Calculated properties

According to PBEsol on r2SCAN+rVV10 geometries, bulk polar (Pca21) Hf0.5Zr0.5O2 (ordered alloy, at -2% biaxial strain in its (001) plane) (remark: not checked against measurements) has an optical permittivity normal to (001) of 5.24.

At the r2SCAN level, an O atom (bonded to 2 Ga; 3.86 Å from the defect) at an O vacancy holding two H (charge +2; as one H on metal and a hydroxyl; the missing O was bonded to 3 In and 1 Ga; nearest metals Ga at 1.7 Å, In at 2.3 Å, In at 2.6 Å, In at 2.9 Å and In at 3.3 Å) in amorphous indium gallium zinc oxide with an atomic ratio of In:Ga:Zn = 3:1:1 (remark: not checked against measurements; a learned potential made the glass; without the cell's charged background, about 0.2 eV higher per unit of positive charge; with the core hole its sign may differ) shows an initial-state O 1s binding energy relative to the average for oxygen in the defect-free film of -0.35 eV and an initial-state ΔBE(O 1s) vs. the same atom without the defect of 0.27 eV.

At the transition-state theory on optB88-vdW//r2SCAN+rVV10 level, the reaction MoO2Cl2 → MoO2Cl* + Cl* at a full inhibitor layer of ethanol (bound by EtOH → C2H5O* + ½ H2; 5.4 per nm²) on Co (0001), bare (1.47 nm² slab cell, gas phase at 10 Pa) (remark: not checked against measurements; from a constrained structure, not a true saddle; the adsorbed precursor is ionized, so this holds only at about one per cell; the inhibitors move aside, over an unknown barrier; the product can fall back, so it assumes a further step that takes 1 s; the top may be a constrained point on the way into the layer; with estimated vibrations) shows a log10 of the net turnover frequency in s⁻¹ at 250 °C, neglecting competing reactions of -4.5, a log10 of the net turnover frequency in s⁻¹ at 400 °C, neglecting competing reactions of -6.5 and a log10 of the net turnover frequency in s⁻¹ at 550 °C, neglecting competing reactions of -7.7.

According to harmonic transition-state theory on RPBE//rev-vdW-DF2, SiCl3CH3(a) → SiCl2CH3(a) + Cl(a) on NiSi(111)-Ni/Si has a log10(k_rev/s⁻¹) at 300 °C, per site at unit coverages of -5.4 and a base-10 logarithm of the reactive sticking coefficient at 300 °C of -14.3.

At the r2SCAN level, a Zn atom (bonded to 4 O at 1.90 to 2.08 Å) in amorphous InGaZnO4 generated with a cooling rate of 3 K/ps (quenched sample no. 5, free of defects) (remark: such values missed their lab check; a learned potential made the glass) shows an electric quadrupole interaction constant C_Q(⁶⁷Zn) of -19.5 MHz and an asymmetry ηQ of the quadrupole coupling tensor of 0.66.

According to r2SCAN-D4//ωB97X-D3(BJ), the electron-induced dipolar dissociation of gaseous C5F10O into F⁻ and (CF3)2CFC(O)CF2⁺ (parent molecule: perfluoro(3-methyl-2-butanone)) (remark: not checked against measurements) has a 0 K thermochemical limit for the reaction of 10.69 eV.

At the r2SCAN + Boltzmann transport with a constant mean free path level, B19 WIr (Pmma, #51) (r2SCAN-relaxed structure, b < a < c) (remark: this method missed its lab check) shows an apparent carrier conc. n_Hall at 295 K (from magnitude of avg. RH) of 4.37 ×10²² cm⁻³ and a Hall mobility per nm of mean free path at 295 K of 1.89 cm²/(V s).

At the transition-state theory on HSE06-D3(BJ)//r2SCAN+rVV10 level, tetrakis(dimethylamido)hafnium adsorbed on a full inhibitor layer of acetylacetone (enol) (bound by Hacac + OH* → C5H7O2* + H2O; 3.3 per nm²) on amorphous HfO2 with 6.7 OH per nm² (1.19 nm² cell, gas at 10 Pa) (remark: not checked against measurements; one patch of a glass that a learned potential made; with estimated vibrations) shows a lg θeq for molecular adsorption at 250 °C, with no reactions considered of -8.3.

At the r2SCAN level, Si-terminated C54 TiSi2(010) with one adsorbed Cl atom per cell (cut with its top layer 0.72 Å above the next (Ti) layer, 163 Å² surface cell, with a the shortest axis and c the longest) (remark: not checked against measurements; the bare face reconstructs in this cell) shows a share of surface-reflected electrons that conserve k∥ of 0.67 and a share of reflected electrons that change band of 0.39.

According to rev-vdW-DF2//r2SCAN+rVV10, bare Cu(111) following fluorine adsorption, 4.6 × 10¹⁴ cm⁻² F added (0.66 nm² surface cell) (remark: r2SCAN+rVV10 missed its lab check on level shifts) has a φ of 5.79 eV and a work-function difference, modified minus unmodified surface of 0.73 eV.

According to ωB97M-V//ωB97X-D3(BJ), gaseous CoClBr⁺ (quintet, cation of: bromochlorocobalt) (remark: the triplet is spin-contaminated, so the true gap may differ much) has an electronic energy difference (triplet minus quintet) of 0.27 eV.

At the CCSD(T) with measured sublimation enthalpies level, the reaction Ir(EtCp)(CO)2(g) → Ir(s) + cyclo[C(CHCH3)CHCHCHCH](g) + 2 CO(g) + 1/2 H2(g) shows a 298 K reaction enthalpy of 2.09 eV.

According to HSE06, the platinum interstitial (Pt_{i}) in low quartz (SiO2) (spin state with total moment 0 μB for defect charge +2 and 1 μB for defect charge +1) (remark: such barriers missed their lab check, and real ones can be far lower) has a height of the crossing point above the initial-state minimum in the configuration coordinate diagram, hole capture at q = +1 of 0.08 eV and a non-radiative hole-capture barrier by Marcus theory, starting from charge state +1 of 0.01 eV.

At the scalar-relativistic r2SCAN level, an isolated system of one neutral nitrogen atom and one neutral gold atom (lowest-energy spin-unrestricted solution found) shows a Nα − Nβ at R = 0.2 Å of 0.00, a Nα − Nβ at R = 0.25 Å of 0.00, a Nα − Nβ at R = 0.3 Å of 0.00, a Nα − Nβ at R = 0.35 Å of 0.00, a Nα − Nβ at R = 0.4 Å of 0.00 and a Nα − Nβ at R = 0.45 Å of 2.

According to binary-encounter-Bethe (BEB) theory on Hartree-Fock orbitals with an ωB97M-V threshold, gaseous As(OEt)2 (name: diethoxoarsenic) (remark: not checked against measurements) has a total electron-impact ionization cross section at 50 eV of 15.5 Å², a total electron-impact ionization cross section at 70 eV of 16.7 Å², a total electron-impact ionization cross section at 100 eV of 16.5 Å², a total electron-impact ionization cross section at 200 eV of 13.3 Å², a total electron-impact ionization cross section at 500 eV of 7.91 Å² and a total electron-impact ionization cross section at 1000 eV of 4.82 Å².

According to r2SCAN, B on Al's site next to Si on Al's site in wurtzite AlN (P63mc) (in its lowest form at each charge) (remark: not checked against measurements) has a relaxation volume of the defect with charge +1, electron chemical potential at the VBM of -10.3 Å^3, a relaxation volume ΔV_rel of the +1 charge state, Fermi energy at the conduction band edge of -3.5 Å^3, a strain derivative of the defect formation energy, dE_f/dε, for biaxial tension in the (001) plane, q = +1, EF at the VBM of 273 meV/%, a minimum ∂E_form/∂ε over orientations, uniaxial tension along [100] with lateral relaxation, charge state +1, Fermi level at Ev of 62 meV/% and a max. dE_f/dε over orientations (uniaxial stress ∥ [100], tensile ε > 0, q = +1, EF = E_VBM) of 154 meV/%.

At the r2SCAN + harmonic transition-state theory level, O vacancy in the vicinity of the a-SiO2/a-ZrO2 interface (5.6 Å into the amorphous ZrO2 from interface 1, total charge +1, reaction: H in the O vacancy → the vacancy + H on a nearby anion) (remark: one path at one site in one model; only H's modes are counted; no tunnelling; not checked against measurements) shows a hydrogen-to-deuterium isotope effect on the forward reaction rate at 125 °C of 1.7 and a hydrogen-to-deuterium isotope effect on the forward reaction rate at 400 °C of 1.5.

According to HSE06 on r2SCAN geometries, an In atom (bonded to 6 O; 2.72 Å from the defect) at an O vacancy holding two H (charge +2; as one H on metal and a hydroxyl; the missing O was bonded to 1 In and 2 Ga; nearest metals In at 1.8 Å, Ga at 1.8 Å, Ga at 2.7 Å, Ga at 2.9 Å and Ga at 3.5 Å) in amorphous InGaO_x (In/Ga = 3/1) (remark: such values missed their lab check, which had only other elements; a learned potential made the glass) has a ¹¹⁵In quadrupolar coupling constant C_Q of 212 MHz.

According to rev-vdW-DF2//r2SCAN+rVV10, MoO2Cl2 adsorbed on single-layer WSe2 without a substrate (molecular adsorption, coverage 0.66 nm⁻²) (remark: not checked against measurements) has an adsorption energy, negative when adsorption is favourable of -0.37 eV.

At the r2SCAN level, Y5Ge4 (Cmce) (r2SCAN structure, axes b < c < a) shows a ballistic-limit conductance per cross-sectional area, current crossing the (111) plane of 0.251 ×10¹⁵ S/m².

According to ωB97X-D3(BJ), gaseous SeHEt (name: ethylhydridoselenium) has a zero point energy (ZPE) of 2.018 eV.

According to HSE06 on r2SCAN geometries, an O atom (bonded to 3 In; 1.68 Å from the defect) at interstitial H (charge -1; as a hydroxyl; nearest metals Ga at 2.3 Å, In at 2.5 Å, In at 2.8 Å, In at 3.1 Å and In at 3.4 Å) in amorphous InGaO_x (In/Ga = 1/1) (remark: such values missed their lab check; a learned potential made the glass; metals trap two of the electrons, and in HSE06 such forms are almost never as stable as charge +1; includes a lasting rearrangement of the glass) has a C_Q(¹⁷O) of 3.41 MHz.

According to PBEsol ΔSCF on r2SCAN+rVV10 geometries, a Ti atom (in C6H23HfN6Ti; bonded to 5 N) of the adsorbed product of the step Hf-N-H* + Ti(NMe2)4 → Hf-N-Ti(NMe2)3* + HNMe2 (earlier: HfCl4 binds at N-H and loses Cl as HCl, then NH3 replaces the grafted group's Cl with NH2, releasing HCl (three times)) on β-Si3N4 (0001) with surface densities of 6.0 nm⁻² for NH2 and 6.0 nm⁻² for NH (surface coverage 0.67 nm⁻²) (remark: not checked against measurements; the product may have lower forms; less sure for a transition metal in a compound) has a core-level Ti 2p3/2 binding-energy shift (relative to Ti bonded to 4 N in gaseous Ti(NMe2)4) of -1.52 eV.

According to rev-vdW-DF2, AlCl3 on the bare rhenium (0001) surface (molecular adsorption, coverage 0.95 nm⁻²) has a length of the shortest adsorbate-to-surface Al-Re bond of 2.68 Å.